Computed values

With r2SCAN, we obtain for orthorhombic CrMoFe [No. 65] (remark: doubtful) a V/N of 13 A^3/atom.
With PET-MAD-S 1.6 (machine-learned potential), we obtain for Ba2CN2Br2 [C2/m] a ΔH$_f$ of -1.8 eV atom⁻¹.
With r2SCAN, we obtain for the (11$\bar{2}$0) facet of trigonal FeCoNi$_2$ [No. 164] (4.9 Å slab) a surface energy γ of 2.5 J/m2.
With vdW-DF2, we obtain for the (100) facet of tetragonal VFePtPd [No. 119] (7.5 Å slab) (remark: doubtful: it includes the strain energy of another functional's geometry) a surface energy γ of 2.0 J/m2.
With r2SCAN, we obtain for a Rh-on-In substitution (RhIn) in TlSe-type In$_{0.5}$Ga$_{0.5}$Te (sublattice concentration 1/8) a total magnetization of the cell of 2 Bohr magnetons and a maximum atom-resolved spin moment of 1.663 Bohr magnetons.
With HSE06, we obtain for Hg substituting for Al in BaLaAl2Ge2 [P-3m1] (1 in 8) (remark: doubtful: it includes the strain energy of another functional's geometry) a substitutional energy of 0.1 eV.
With LDA, we obtain for the (110) facet of tetragonal YSc$_2$Ir$_3$ [No. 123] (9.1 Å slab) (remark: doubtful: it includes the strain energy of another functional's geometry) a surface energy γ of 2.0 J/m2.
Calculations on neutral interstitial Rb ($\mathrm{Rb_{i}}$) in trigonal RbGaSbH [No. 156] (36 atoms/cell) with r2SCAN yield a greatest distance moved by any host atom of 0.568 angstrom.
With HSE06, we obtain for the (11$\bar{2}$0) facet of trigonal Y$_3$AsS$_2$ [No. 164] (3.9 Å slab) (remark: doubtful: it includes the strain energy of another functional's geometry) a surface energy γ of 1.1 J/m2.
Calculations on monoclinic FeIr$_2$Ni$_8$ [No. 12] with MACE-MPA-0 (machine-learned potential) (remark: without LO-TO splitting) yield a highest phonon wavenumber at q = 0 (without LO–TO splitting) of 247 cm⁻¹.
Calculations on a slab model of the (100) surface of TaV$_5$C$_4$ (about 12 Å thick, orientation given in the ordered crystal's axes, with tungsten in place of the outermost vanadium) with HSE06 yield a theoretical energy gap of 0.0 eV.
Calculations on a W-on-Nb substitution (WNb) in rhombohedral CsNbCl$_6$ (caesium hexachloroniobate(V)) [No. 166] (sublattice concentration 1/4) with r2SCAN yield a total magnetization of the cell of 1 Bohr magnetons and a maximum atom-resolved spin moment of 0.680 Bohr magnetons.
Calculations on neutral interstitial Sb ($\mathrm{Sb_{i}}$) in triclinic Ge$_2$SbSe$_3$ [No. 2] (36 atoms/cell) with rVV10 yield a density of states within about 0.4 eV of the Fermi energy of 0.203 states/eV per atom.
With HSE06, we obtain for hexagonal MoRu$_2$Co [No. 187] (remark: doubtful: it includes the strain energy of another functional's geometry) a ΔH$_f$ of 0.2 eV atom⁻¹.
Calculations on orthorhombic TiNb$_2$Mo$_3$ [No. 38] with HSE06 (remark: doubtful: it includes the strain energy of another functional's geometry) yield a ΔH$_f$ of -0.1 eV atom⁻¹.
With sX-LDA, we obtain for the (010) surface of KSnH [P21/m] (6.9 Å film) a theoretical energy gap of 1.3 eV.